Computed values

| Compound | Symmetry | Case | Functional | Remark | Result |
|---|---|---|---|---|---|
| Si | - | Pt–Te defect pair (PtSi–TeSi), charge 0 | DFT-r2SCAN | such values missed their lab check; the ground state's spin is unsure; one k-point can split like atoms by about 0.3 eV; the frozen core may make Si's shifts 10 to 20% too large | Si 2p binding-energy shift from the defect-free crystal in the initial-state approximation (average of 2 atoms 2.9 Å from the defect center) -0.05 eV; Si 2p XPS binding energy shift from the pristine host (initial-state approximation, one atom 3.0 Å away from the defect center) -0.73 eV; Si 2p binding-energy shift from the defect-free crystal in the initial-state approximation (average of 2 atoms 3.2 Å from the defect center) 0.64 eV; Si 2p XPS binding energy shift from the pristine host (initial-state approximation, one atom 3.3 Å away from the defect center) 0.55 eV; Si 2p binding-energy shift from the defect-free crystal in the initial-state approximation (average of 2 atoms 3.9 Å from the defect center) 0.10 eV; Si 2p BE(defective) − BE(pristine), initial state only, 2-atom mean for the lower-valued of 2 kinds of site at 4.0 Å from the defect centre -0.15 eV |
| bare Co(0001) slab | - | Co atom (bonded to 7 C, and to 2 Co of the surface) of intact adsorbed CoCp(CO)2, coverage 1.19 per nm² | r²SCAN ΔSCF on r²SCAN+rVV10 geometries | its lab check passed, but had no case like this; its calibration, in a metal, may not carry over; less sure for a transition metal in a compound | E_B(Co 2p3/2) (E_F = 0, calibrated to one experimental line) 779.10 eV |
| amorphous In-Ga oxide (In:Ga = 1:5) | - | 12 O atoms (those within 4 Å of the defect) at interstitial H (charge -1; as H on metal; nearest metals Ga at 1.5 Å, Ga at 2.2 Å, Ga at 2.6 Å, Ga at 3.2 Å and Ga at 3.3 Å) | DFT-r2SCAN | not checked against measurements; a learned potential made the glass; usually not the lowest form at this charge; without the cell's charged background, about 0.2 eV higher per unit of positive charge | average O 1s XPS binding-energy shift (initial-state approximation, referenced to the same atoms without the defect) -0.01 eV |
| NH2/H-terminated AlN(10-10) (one NH2 on each top-layer Al, one H on each top-layer N) | - | Hf atom (bonded to 4 N, and to N of the surface) of intact adsorbed Hf(NMe2)4, coverage 1.08 per nm² | HSE06 ΔSCF on r²SCAN+rVV10 geometries | not checked against measurements; less sure for a transition metal in a compound | BE(Hf 4f7/2) − BE(Hf 4f7/2, Hf bonded to 4 N in gaseous Hf(NMe2)4) -1.27 eV |
| interstitial H near the interface of monoclinic HfO2(001) on amorphous SiO2 | - | 0.2 Å into the amorphous SiO2 from interface 2, bonded to 1 O at charge +2, bonded to 1 Hf + 1 Si at charge -1 | TASK | one site in one model; a metastable level in HSE06; includes a wider rearrangement of the stack; its rebonding leaves an atom further out short of a bond; the H stays a proton, with its electrons on the stack's own atoms; the same calculation in HSE06 missed its lab check | trap level E_t(+1/0) above E_V of monoclinic HfO2 3.80 eV; trap level E_t(0/-1) above E_V of monoclinic HfO2 3.23 eV |
| HfO2 | Pca21 | Zr on Hf's site next to Zr on Hf's site, charge -1, spin 1/2, about C1 symmetry, nucleus: Zr with 7 O at 2.08 to 2.40 Å, part of the defect, 3.23 Å from the atom with the most spin | r²SCAN on HSE06 geometries | hardly checked against measurements for such a metal; much of the isotropic part may be the PAW potential's error; the isotropic part is numerically unsure by about 3 MHz; the electron may be partly the host's own; the orbital term is left out, and may be large; the isotropic part lacks core polarization; in a test radical the isotropic part was over 25% off the all-electron value | ⁹¹Zr Fermi contact term A_iso 42.5 MHz |
| reaction CH3OH* → CH3* + OH* on Rh(111) precovered with 1.9 (EtCp) per nm² | - | 1.57 nm² cell | RPBE//rev-vdW-DF2 | not checked against measurements | ΔE_rxn (species adsorbed separately) 0.30 eV |
| free-standing 2H-MoS2 monolayer with an adsorbed Nb atom | - | - | r²SCAN+rVV10 | the same atoms are lower as another defect; not checked against measurements | binding energy of the free neutral atom to the sheet (positive if bound) 2.67 eV |
| TiB2 | P6/mmm, hexagonal | AlB2-type structure, in tension along [0001], other stresses relaxed | DFT-PBEsol | - | σ_true (tension, ε = 15%) 48.6 GPa; σ_true (tension, ε = 17.5%) 53.2 GPa; σ_true (tension, ε = 20%) 56.9 GPa; σ_true (tension, ε = 22.5%) 59.9 GPa; σ_true (tension, ε = 25%) 62.4 GPa |
| splitting of Ir(CH2CHCH2)(CO)3* into co-products Ir(CO)3* and CH2CHCH2* on the (100) face of iridium | - | - | harmonic transition-state theory on optB88-vdW//rev-vdW-DF2 | the same calculation in rev-vdW-DF2 missed its lab check on barriers; it probably has a faster way to split | log10 k_fwd (s⁻¹) at 200 °C 9.2; log10 k_fwd (s⁻¹) at 300 °C 10.0; log10 k_fwd (s⁻¹) at 400 °C 10.5; log10 of the reverse reaction rate per site in s⁻¹ at unit coverages and 300 °C 5.0; log10 of the reactive uptake coefficient per gas-surface collision at T = 300 °C 0.0 |
| thermal ALD of HfSi on Si-terminated HfSi(210) (axes b < c < a) from HfCpCl3, then SiCl4, then H2 | - | doses: 10 Pa for 2 s then 100 Pa for 10 s then 100 Pa for 10 s, with 5 s purges | a mean-field microkinetic model on rev-vdW-DF2 (worse than guessing on published processes) | this model missed its lab check; the model has no sink for the precursor's carbon, so any that stays limits growth; some by-products' volatility is assumed; no growth of HfSi, with solid HfC favoured; that may be false, as this functional puts deposition too far uphill; not yet steady | net Hf gain per ALD cycle at a substrate temperature of 200 °C 0.00 atoms/nm²; net Si gain per ALD cycle at a substrate temperature of 200 °C 0.067 atoms/nm² |
| SiH3CH3* → SiH2CH3* + H* on NiSi(111) (Ni/Si-terminated) with 1.3 nm⁻² of preadsorbed N,N'-diisopropylacetamidinate | - | 1.54 nm² cell, iPr-amd: N,N'-diisopropylacetamidinate | harmonic transition-state theory on RPBE//rev-vdW-DF2 | an adsorbed state may be short-lived; only an estimate, as no saddle converged; the reactant is unbound in this method, so this means little | log10 k_fwd (s⁻¹) at 200 °C 3.7; log10 k_fwd (s⁻¹) at 300 °C 5.1; log10 k_fwd (s⁻¹) at 400 °C 6.1 |